Relaxed structures from a DFT study of interstitial Li at the 90° Shockley partial in C (Fd-3m)

They can include metastable forms and reference structures, such as a clean host or a free molecule. Learned potentials proposed many of the starting structures, and made any amorphous part.

The defect in the dipole's cell (C576Li, charge +1), relaxed in r2SCAN:
577
Lattice="12.3639 -12.4029 0.0097 13.8274 12.4029 -0.0127 0 0 10.0687" pbc="T T T"
C 12.928 -10.568 0.016
C 10.022 -10.055 0.012
C 14.339 -10.036 0.017
C 9.925 -8.506 0.013
C 14.279 -8.492 0.012
C 11.372 -7.983 0.012
C 15.702 -7.962 0.009
C 6.92 -6.459 0.014
C 11.345 -6.433 0.01
C 15.688 -6.436 0.007
C 8.397 -5.923 0.005
C 12.802 -5.922 0.009
C 12.82 -4.378 0.008
C 17.143 -4.415 0.006
C 14.286 -3.873 0.006
C 18.588 -3.935 0.017
C 5.401 -3.847 0.005
C 9.898 -3.84 0.006
C 18.619 -2.412 0.025
C 9.96 -2.287 0.008
C 14.353 -2.33 0.004
C 2.36 -1.814 0.016
C 11.478 -1.789 0.007
C 2.196 -0.247 0.033
C 11.629 -0.244 0.017
C 0.709 0.265 0.015
C 4.981 0.317 0.047
C 13.115 0.26 0.003
C 13.253 1.805 0.005
C 22.45 1.812 -0.002
C 4.834 1.892 0.007
C 8.998 1.929 0.018
C 19.221 2.239 0.038
C 14.741 2.313 0.001
C 10.431 2.376 0.006
C 19.263 3.821 0.019
C 10.486 3.901 0.004
C 14.815 3.859 0.003
C 11.933 4.395 0.003
C 16.299 4.365 0.004
C 20.759 4.355 0.01
C 7.638 5.944 -0.003
C 11.955 5.926 0.002
C 16.317 5.922 0.002
C 9.08 6.433 0.01
C 13.4 6.44 0
C 17.788 6.444 0.005
C 9.075 7.942 0.022
C 13.383 7.982 -0.002
C 17.767 8.01 -0.001
C 10.502 8.459 -0.004
C 14.821 8.505 -0.002
C 14.757 10.052 -0.002
C 20.061 -1.969 0.11
C 8.776 0.447 0.174
Li 20.939 1.063 0.269
C 20.344 -0.532 0.395
C 7.274 0.457 0.843
C 21.91 -0.459 1.097
C 6.947 1.943 1.139
C 7.662 -3.812 1.235
C 7.674 -2.232 1.204
C 9.264 -1.739 1.25
C 18.074 -0.33 1.234
C 15.292 0.24 1.24
C 24.744 0.247 1.248
C 8.327 2.474 1.248
C 5.482 4.457 1.231
C 10.764 -10.583 1.274
C 12.185 -10.048 1.275
C 12.113 -8.501 1.272
C 16.426 -8.471 1.262
C 9.165 -8.005 1.275
C 13.548 -7.98 1.271
C 9.137 -6.438 1.268
C 13.527 -6.438 1.268
C 17.841 -6.442 1.254
C 19.284 -5.96 1.265
C 6.179 -5.936 1.273
C 10.608 -5.918 1.27
C 14.971 -5.925 1.266
C 19.289 -4.462 1.276
C 10.621 -4.361 1.268
C 14.991 -4.392 1.265
C 6.17 -4.346 1.261
C 20.721 -3.978 1.314
C 12.105 -3.858 1.268
C 16.442 -3.897 1.263
C 16.498 -2.361 1.261
C 3.129 -2.321 1.275
C 12.172 -2.312 1.268
C 22.116 -1.952 1.258
C 17.946 -1.89 1.268
C 4.589 -1.761 1.284
C 13.661 -1.808 1.262
C 13.796 -0.264 1.255
C 4.436 -0.199 1.344
C 9.517 -0.19 1.312
C 2.892 0.292 1.304
C 10.974 0.282 1.283
C 11.102 1.831 1.269
C 15.442 1.784 1.255
C 2.714 1.855 1.269
C 12.566 2.329 1.265
C 16.966 2.277 1.259
C 21.625 2.314 1.318
C 4.102 2.403 1.26
C 17.026 3.837 1.261
C 12.636 3.871 1.262
C 21.512 3.852 1.275
C 8.347 3.959 1.258
C 18.524 4.343 1.278
C 9.785 4.424 1.262
C 14.102 4.379 1.261
C 9.8 5.934 1.267
C 14.125 5.925 1.26
C 18.532 5.927 1.266
C 11.237 6.439 1.261
C 15.585 6.442 1.26
C 11.224 7.965 1.26
C 15.565 7.995 1.258
C 12.649 8.491 1.257
C 17.02 8.528 1.259
C 12.591 10.032 1.251
C 14.003 10.567 1.254
C 13.857 12.137 1.254
C 20.717 -2.486 1.352
C 19.802 1.709 1.38
C 19.516 0.133 1.477
C 7.371 -0.159 2.317
C 22.498 0.205 2.448
C 6.206 2.469 2.435
C 12.931 -10.567 2.533
C 14.34 -10.034 2.535
C 9.916 -8.518 2.533
C 14.279 -8.493 2.529
C 11.367 -7.99 2.531
C 15.702 -7.969 2.525
C 6.918 -6.458 2.532
C 11.342 -6.437 2.528
C 15.687 -6.443 2.524
C 8.394 -5.919 2.524
C 12.801 -5.924 2.527
C 17.123 -5.941 2.518
C 12.82 -4.379 2.525
C 17.136 -4.431 2.522
C 8.396 -4.336 2.513
C 18.574 -3.967 2.527
C 14.285 -3.874 2.523
C 5.432 -3.817 2.525
C 9.893 -3.834 2.527
C 18.59 -2.483 2.536
C 22.825 -2.407 2.526
C 9.944 -2.276 2.531
C 14.351 -2.332 2.52
C 5.39 -2.219 2.516
C 2.352 -1.817 2.529
C 11.472 -1.785 2.532
C 15.814 -1.836 2.517
C 7.021 -1.698 2.451
C 15.937 -0.287 2.504
C 24.042 -0.293 2.482
C 2.19 -0.246 2.538
C 11.623 -0.243 2.546
C 17.391 0.184 2.478
C 0.713 0.265 2.522
C 13.119 0.261 2.53
C 17.634 1.738 2.546
C 13.255 1.806 2.523
C 22.363 1.779 2.523
C 4.809 1.941 2.526
C 8.967 1.878 2.517
C 14.744 2.312 2.519
C 23.819 2.329 2.522
C 10.416 2.353 2.524
C 10.478 3.89 2.521
C 14.816 3.859 2.519
C 6.203 3.965 2.472
C 11.93 4.388 2.52
C 16.301 4.366 2.52
C 20.757 4.359 2.535
C 7.633 4.452 2.509
C 11.953 5.922 2.519
C 16.32 5.926 2.518
C 7.639 5.951 2.52
C 9.082 6.433 2.53
C 13.399 6.438 2.518
C 17.795 6.451 2.521
C 9.079 7.937 2.545
C 13.381 7.98 2.516
C 17.778 8.027 2.516
C 10.5 8.465 2.523
C 14.818 8.504 2.515
C 14.753 10.05 2.513
C 11.85 10.546 2.506
C 19.972 -1.954 2.646
C 8.823 0.318 2.553
C 19.217 2.24 2.608
C 19.256 3.821 2.557
C 5.03 0.445 2.698
C 19.64 -0.467 2.945
C 6.521 0.453 3.376
C 18.137 -0.454 3.613
C 21.945 -0.316 3.738
C 6.85 1.932 3.671
C 10.75 -10.587 3.788
C 12.178 -10.052 3.791
C 12.11 -8.504 3.79
C 16.424 -8.465 3.788
C 9.162 -8.004 3.791
C 13.546 -7.982 3.788
C 9.138 -6.439 3.784
C 13.525 -6.441 3.786
C 17.844 -6.44 3.774
C 19.285 -5.952 3.787
C 6.177 -5.936 3.789
C 10.608 -5.919 3.785
C 14.969 -5.929 3.783
C 10.622 -4.363 3.784
C 14.988 -4.398 3.782
C 19.291 -4.449 3.795
C 6.169 -4.348 3.781
C 20.726 -3.961 3.817
C 12.106 -3.859 3.784
C 16.434 -3.906 3.78
C 7.658 -3.813 3.771
C 16.486 -2.382 3.779
C 3.119 -2.33 3.781
C 12.175 -2.314 3.784
C 7.666 -2.229 3.752
C 17.919 -1.936 3.767
C 22.09 -1.894 3.776
C 4.557 -1.762 3.78
C 13.663 -1.808 3.78
C 9.225 -1.74 3.81
C 13.799 -0.262 3.783
C 4.288 -0.192 3.841
C 15.283 0.241 3.77
C 24.736 0.247 3.755
C 2.842 0.286 3.807
C 10.925 0.289 3.818
C 11.093 1.831 3.788
C 15.435 1.788 3.782
C 2.71 1.859 3.787
C 12.564 2.327 3.781
C 16.948 2.288 3.783
C 21.585 2.299 3.8
C 4.102 2.418 3.787
C 8.292 2.393 3.759
C 17.021 3.843 3.782
C 8.33 3.922 3.767
C 12.635 3.871 3.779
C 21.526 3.855 3.788
C 9.776 4.406 3.778
C 14.102 4.378 3.778
C 18.52 4.353 3.796
C 5.485 4.454 3.752
C 9.794 5.924 3.783
C 14.124 5.924 3.776
C 18.529 5.93 3.784
C 11.235 6.432 3.777
C 15.584 6.44 3.777
C 11.224 7.958 3.776
C 15.563 7.992 3.774
C 12.648 8.491 3.773
C 17.015 8.523 3.774
C 12.591 10.035 3.768
C 14.005 10.568 3.77
C 13.86 12.137 3.761
C 20.716 -2.456 3.85
C 9.37 -0.194 3.858
C 20.126 1.723 3.863
C 20.493 0.177 3.984
C 6.429 -0.178 4.831
C 9.913 -8.52 5.049
C 14.279 -8.492 5.047
C 11.365 -7.99 5.048
C 15.702 -7.961 5.043
C 6.919 -6.459 5.049
C 11.341 -6.438 5.045
C 15.689 -6.436 5.042
C 8.394 -5.924 5.04
C 12.8 -5.924 5.044
C 17.13 -5.931 5.035
C 12.819 -4.379 5.043
C 17.146 -4.412 5.04
C 8.401 -4.347 5.029
C 14.285 -3.873 5.041
C 5.401 -3.847 5.039
C 9.897 -3.841 5.041
C 22.825 -2.421 5.031
C 5.342 -2.291 5.029
C 9.96 -2.287 5.043
C 14.353 -2.33 5.039
C 11.478 -1.789 5.041
C 15.824 -1.836 5.031
C 6.796 -1.724 4.963
C 15.989 -0.292 5.001
C 24.086 -0.287 5.013
C 17.542 0.191 4.96
C 22.638 0.192 4.978
C 13.114 0.26 5.038
C 17.69 1.738 5.012
C 13.252 1.806 5.04
C 22.37 1.764 5.044
C 4.835 1.892 5.041
C 14.74 2.313 5.037
C 23.811 2.332 5.041
C 6.208 2.449 4.967
C 10.431 2.376 5.041
C 10.486 3.901 5.039
C 14.815 3.859 5.038
C 6.199 3.954 5.001
C 7.632 4.442 5.023
C 11.933 4.395 5.037
C 16.299 4.366 5.039
C 20.755 4.355 5.044
C 7.638 5.945 5.031
C 11.955 5.926 5.037
C 16.317 5.923 5.037
C 9.08 6.434 5.044
C 13.4 6.44 5.035
C 17.787 6.445 5.039
C 13.383 7.982 5.033
C 17.767 8.011 5.034
C 10.501 8.461 5.03
C 14.82 8.506 5.033
C 14.756 10.053 5.032
C 11.854 10.543 5.023
C 12.927 -10.568 5.051
C 14.338 -10.036 5.052
C 18.592 -3.929 5.051
C 18.628 -2.4 5.058
C 20.072 -1.939 5.144
C 2.359 -1.814 5.05
C 2.196 -0.247 5.067
C 11.629 -0.244 5.051
C 0.707 0.265 5.05
C 4.981 0.317 5.081
C 8.998 1.929 5.052
C 19.254 2.23 5.07
C 19.265 3.817 5.052
C 9.076 7.943 5.056
C 8.776 0.447 5.208
C 20.399 -0.458 5.434
C 7.274 0.457 5.877
C 21.894 -0.448 6.118
C 7.674 -2.232 6.239
C 6.947 1.943 6.173
C 10.752 -10.586 6.303
C 12.178 -10.05 6.307
C 12.11 -8.503 6.305
C 16.426 -8.47 6.296
C 9.149 -8.023 6.306
C 13.546 -7.981 6.304
C 9.13 -6.447 6.301
C 13.526 -6.439 6.302
C 17.842 -6.441 6.288
C 19.285 -5.959 6.298
C 6.178 -5.936 6.306
C 10.604 -5.924 6.303
C 14.971 -5.925 6.3
C 19.29 -4.461 6.308
C 10.619 -4.364 6.302
C 14.991 -4.392 6.299
C 6.169 -4.345 6.295
C 20.721 -3.973 6.343
C 12.103 -3.859 6.302
C 16.443 -3.896 6.297
C 7.662 -3.812 6.269
C 16.501 -2.359 6.293
C 3.129 -2.321 6.31
C 12.171 -2.313 6.302
C 17.951 -1.885 6.299
C 22.115 -1.945 6.291
C 4.589 -1.761 6.318
C 13.661 -1.808 6.297
C 9.264 -1.739 6.284
C 13.797 -0.264 6.29
C 18.09 -0.323 6.259
C 9.516 -0.19 6.346
C 15.293 0.24 6.273
C 24.74 0.246 6.281
C 2.892 0.292 6.338
C 10.974 0.282 6.318
C 11.102 1.831 6.303
C 15.445 1.783 6.289
C 2.715 1.855 6.303
C 21.537 2.222 6.304
C 12.565 2.329 6.3
C 16.974 2.277 6.289
C 4.102 2.403 6.294
C 8.328 2.474 6.283
C 17.029 3.836 6.295
C 21.494 3.822 6.298
C 12.636 3.871 6.297
C 8.347 3.959 6.292
C 18.526 4.341 6.308
C 9.785 4.424 6.296
C 14.102 4.38 6.295
C 5.482 4.457 6.265
C 9.8 5.935 6.301
C 14.125 5.925 6.294
C 18.532 5.926 6.3
C 11.237 6.439 6.295
C 15.585 6.442 6.294
C 11.224 7.965 6.293
C 15.565 7.995 6.293
C 12.648 8.492 6.29
C 17.02 8.528 6.293
C 12.59 10.033 6.284
C 14.002 10.567 6.288
C 13.854 12.137 6.288
C 20.717 -2.479 6.378
C 4.436 -0.199 6.378
C 19.899 1.695 6.365
C 19.543 0.151 6.486
C 7.371 -0.159 7.351
C 8.396 -4.337 7.547
C 15.816 -1.836 7.549
C 7.021 -1.698 7.486
C 15.942 -0.286 7.535
C 24.039 -0.294 7.514
C 17.399 0.185 7.504
C 22.494 0.197 7.47
C 22.344 1.762 7.532
C 23.805 2.324 7.543
C 6.206 2.469 7.469
C 6.203 3.965 7.506
C 7.633 4.452 7.543
C 13.381 7.98 7.549
C 14.818 8.504 7.549
C 14.753 10.05 7.547
C 11.85 10.545 7.54
C 12.931 -10.567 7.564
C 14.34 -10.034 7.568
C 9.91 -8.524 7.561
C 14.279 -8.494 7.562
C 11.364 -7.992 7.562
C 15.702 -7.969 7.559
C 6.918 -6.461 7.563
C 11.34 -6.44 7.561
C 15.687 -6.443 7.557
C 8.393 -5.921 7.556
C 12.8 -5.925 7.56
C 17.123 -5.941 7.551
C 12.82 -4.38 7.559
C 17.135 -4.432 7.555
C 18.573 -3.969 7.558
C 14.285 -3.874 7.557
C 5.432 -3.818 7.559
C 9.892 -3.835 7.561
C 18.589 -2.487 7.565
C 22.825 -2.408 7.557
C 9.944 -2.277 7.565
C 14.352 -2.332 7.554
C 5.39 -2.219 7.55
C 2.352 -1.817 7.563
C 11.471 -1.785 7.566
C 2.19 -0.246 7.572
C 11.623 -0.243 7.58
C 0.713 0.265 7.555
C 8.823 0.318 7.588
C 13.119 0.261 7.564
C 17.65 1.737 7.569
C 13.256 1.806 7.557
C 4.809 1.941 7.56
C 8.966 1.878 7.551
C 19.24 2.237 7.606
C 14.746 2.312 7.551
C 10.416 2.353 7.558
C 19.26 3.819 7.585
C 10.478 3.89 7.555
C 14.817 3.859 7.553
C 11.93 4.388 7.555
C 16.303 4.365 7.553
C 20.755 4.353 7.56
C 11.953 5.922 7.553
C 16.321 5.926 7.552
C 7.639 5.951 7.553
C 9.082 6.434 7.563
C 13.399 6.438 7.552
C 17.795 6.451 7.555
C 9.078 7.938 7.576
C 17.778 8.027 7.55
C 10.5 8.465 7.556
C 19.972 -1.962 7.667
C 5.03 0.445 7.732
C 19.64 -0.483 7.935
C 6.521 0.453 8.411
C 18.137 -0.457 8.638
C 6.85 1.932 8.705
C 10.758 -10.586 8.811
C 12.182 -10.051 8.819
C 12.111 -8.503 8.821
C 16.424 -8.465 8.822
C 9.165 -8.002 8.821
C 13.546 -7.982 8.821
C 9.139 -6.438 8.817
C 13.525 -6.44 8.819
C 17.843 -6.441 8.808
C 19.285 -5.953 8.82
C 6.178 -5.938 8.822
C 10.609 -5.919 8.818
C 14.969 -5.929 8.817
C 19.289 -4.452 8.828
C 10.622 -4.363 8.817
C 14.988 -4.398 8.816
C 6.17 -4.349 8.815
C 20.725 -3.966 8.849
C 12.106 -3.859 8.817
C 16.434 -3.907 8.813
C 7.658 -3.813 8.805
C 16.486 -2.383 8.811
C 3.119 -2.33 8.816
C 12.175 -2.314 8.818
C 7.666 -2.229 8.787
C 17.92 -1.939 8.798
C 22.091 -1.903 8.81
C 4.557 -1.762 8.814
C 13.664 -1.808 8.814
C 9.225 -1.74 8.844
C 13.801 -0.263 8.816
C 21.948 -0.329 8.761
C 15.286 0.241 8.801
C 24.739 0.247 8.785
C 2.842 0.286 8.841
C 11.093 1.831 8.822
C 15.437 1.787 8.812
C 2.71 1.858 8.82
C 12.564 2.327 8.815
C 16.953 2.287 8.81
C 21.598 2.31 8.811
C 4.102 2.418 8.821
C 8.292 2.393 8.793
C 17.023 3.842 8.815
C 8.33 3.922 8.801
C 12.636 3.871 8.813
C 21.527 3.858 8.815
C 9.776 4.406 8.812
C 14.102 4.378 8.812
C 18.521 4.351 8.827
C 5.485 4.453 8.786
C 9.794 5.925 8.817
C 14.125 5.924 8.811
C 18.53 5.929 8.817
C 11.235 6.432 8.811
C 15.584 6.439 8.811
C 11.224 7.958 8.809
C 15.564 7.992 8.808
C 12.649 8.49 8.807
C 17.015 8.523 8.808
C 12.592 10.034 8.801
C 14.005 10.567 8.803
C 13.861 12.137 8.794
C 20.713 -2.463 8.878
C 4.288 -0.192 8.875
C 9.37 -0.194 8.892
C 10.925 0.289 8.852
C 20.104 1.732 8.853
C 20.477 0.125 8.952
C 6.428 -0.178 9.865
C 6.796 -1.724 9.997
C 15.988 -0.293 10.035
C 24.096 -0.291 10.046
C 17.54 0.188 9.995
C 22.658 0.183 10.009
C 17.677 1.737 10.044
C 6.208 2.449 10.002
C 6.198 3.954 10.035
C 17.128 -5.932 10.07
C 8.401 -4.346 10.063
C 22.826 -2.425 10.065
C 5.342 -2.292 10.063
C 15.824 -1.837 10.065
C 7.632 4.442 10.057
C 11.857 10.539 10.057
